First-principles data

* SSe₃W₂ (#156), bismuth replacing tungsten (next to 3 S and 3 Se), 1 in 8: DFT-PBE (remark: doubtful: the moment doesn't fit the electron count, so bands are partly filled on this k-mesh) total spin magnetic moment of the cell 0.532 μB, maximum local spin moment 0.096 μB
* AlPS₂Se₂ (#81), neutral interstitial phosphorus, 24-atom cell: PBEsol+D3 (remark: doubtful) total spin magnetic moment of the cell 0.008 μB, maximum local spin moment 0.001 μB
* Ca₃O₈P₂ (#166), neutral vacancy on the calcium sublattice (10-fold site), 52-atom cell: mBJ total spin magnetic moment of the cell 2 μB, maximum local spin moment 0.453 μB
* Cl₂P₂TiZr, gallium replacing titanium in a sheet, 1 in 6: r2SCAN+D3(BJ) total spin magnetic moment of the cell 1 μB, maximum local spin moment 0.159 μB
* KO₃Pd₂ (#166), neutral vacancy on the potassium sublattice, 24-atom cell: DFT-PBEsol (remark: doubtful) total spin magnetic moment of the cell 0.002 μB, maximum local spin moment 0.001 μB
* Mg₂O₅Zn₃ (#44), nitrogen replacing oxygen (site 3 of 3), 20% N: DFT-PBEsol (remark: doubtful: the moment doesn't fit the electron count, so bands are partly filled on this k-mesh) total spin magnetic moment of the cell 0.750 μB, maximum local spin moment 0.374 μB
* AlIn₂O₆Sc (#187), neutral vacancy on the scandium sublattice, 40-atom cell: PW91 total spin magnetic moment of the cell 2.999 μB, maximum local spin moment 0.450 μB
* Sb2S3, I substituting for S (6-fold site) in a sheet, under -0.5% of biaxial strain in its plane, 3.7% I: PBE+D3 (remark: doubtful) total spin magnetic moment of the cell 0.038 μB, maximum local spin moment 0.002 μB
* TiSiC2 (P3m1), In substituting for Ti (site 3 of 3), 1 in 9: DFT (LDA) (remark: doubtful) total spin magnetic moment of the cell 0.307 μB, maximum local spin moment 0.013 μB
* CdCr2Se4 (I41/amd), Au substituting for Cd, 1 in 4: mBJ (remark: doubtful: the moment doesn't fit the electron count, so bands are partly filled on this k-mesh) total spin magnetic moment of the cell 23.18 μB, maximum local spin moment 2.871 μB
* BiSb3Se4Te2, neutral Sb vacancy (site 3 of 3) in a sheet, 20-atom cell: DFT (LDA) (remark: doubtful) total spin magnetic moment of the cell 0.000 μB, maximum local spin moment 0.000 μB
* Ag₃InO₂ (#166), nickel replacing indium, 1 in 4: HSE03 total spin magnetic moment of the cell 1.003 μB, maximum local spin moment 1.032 μB